Compound	Space group	System	Theory	Remark	Result
orthorhombic Hf2VCN2	Imm2	-	PET-OMat-S (machine-learned potential)	not the ground state; without LO-TO splitting	top zone-centre optical mode 647 1/cm
(11-20) trigonal Ca2Zn2S3Se surface	P3m1	4.2 Å film	PBE	-	surface energy per unit area 0.17 J m-2